Calculated properties

[PBEsol] hafnium zirconium nitride (HfZr2N3) [#187], +1% biaxial strain in (0001), no Poisson relaxation: N(E) within ~0.4 eV of EF = 0.249 states/eV per atom, energy difference ΔE with respect to the unstrained lattice = 4.419 meV atom⁻¹, average in-plane stress (σxx + σyy)/2 (tensile > 0) = 6.496 GPa
[PBEsol] Y5Pd2Bi [I4/mcm] (remark: doubtful: the average over energy may be far from the value at the Fermi level itself, and can even change the other way): N(E) within ~0.4 eV of EF = 1.000 states/eV per atom
[WC] ordered Hf0.5Ti0.5WO4 [#65], uniaxially strained by +1% along [001]: N(E) within ~0.4 eV of EF = 0.401 states/eV per atom
[PBEsol] ZrMo3N4 [P-6m2], P3m1 order with 6% unlike pairs: N(E) within ~0.4 eV of EF = 0.421 states/eV per atom, Voigt–Reuss–Hill shear modulus = 215.9 GPa, Young's modulus E in the Hill approximation = 534.1 GPa, ΔE vs. P-3m1 order = 22.17 meV atom⁻¹, Poisson's ratio (Voigt–Reuss–Hill average) = 0.237, polycrystalline longitudinal sound velocity = 8.452 km/s
[PBE] hafnium niobium titanium carbide (Hf3NbTi2C6) [#12], +0.5% (001) biaxial strain: N(E) within ~0.4 eV of EF = 0.205 states/eV per atom, energy difference ΔE with respect to the unstrained lattice = 0.943 meV atom⁻¹, average in-plane stress (σxx + σyy)/2 (tensile > 0) = 2.702 GPa
[r2SCAN] Ag2CuSn3 intermetallic [#194]: N(E) within ~0.4 eV of EF = 0.324 states/eV per atom
[r2SCAN] HfSi5C3Ge3 [#6]: N(E) within ~0.4 eV of EF = 0.271 states/eV per atom
[PBE] HfWO4 [Pc], +1% biaxial strain in the (001) plane, other dimensions held: N(E) within ~0.4 eV of EF = 0.377 states/eV per atom, energy difference ΔE with respect to the unstrained lattice = 3.246 meV atom⁻¹, average in-plane stress (σxx + σyy)/2 (tensile > 0) = 4.831 GPa
[PBE+D3(BJ)] tantalum platinum sulfide (TaPt4S10) [#12] (remark: doubtful): N(E) within ~0.4 eV of EF = 0.261 states/eV per atom
[rev-vdW-DF2] ordered Si3.5Ge0.5C3 [#160], pressure: 2 GPa (remark: doubtful): N(E) within ~0.4 eV of EF = 0.130 states/eV per atom
[r2SCAN] Ta3Nb5N8 [Pm], at 8 GPa: N(E) within ~0.4 eV of EF = 0.165 states/eV per atom
[r2SCAN] Na8InHg3Pb4 [P-6m2], +3% biaxial strain in the (0001) plane, other dimensions held: N(E) within ~0.4 eV of EF = 0.288 states/eV per atom
[PBEsol] ordered Ta0.25Nb0.75Co2 [#160], -3% (0001) biaxial strain: N(E) within ~0.4 eV of EF = 1.423 states/eV per atom, energy difference ΔE with respect to the unstrained lattice = 37.85 meV atom⁻¹, average in-plane stress (σxx + σyy)/2 (tensile > 0) = -17.36 GPa
[optB88-vdW] AlBP2 [P3m1]: N(E) within ~0.4 eV of EF = 0.309 states/eV per atom
[rev-vdW-DF2] Ag2CuSn intermetallic [#6], uniaxially strained by +1.6% along [010]: N(E) within ~0.4 eV of EF = 0.260 states/eV per atom
[PBE] cobalt iron chromium sulfide (CoFeCr4S8) [#216] (remark: not the ground state; doubtful): N(E) within ~0.4 eV of EF = 0.549 states/eV per atom, spin polarization around the Fermi energy = 10.01 %, maximum spin magnetic moment on a single atom = 2.517 μ_B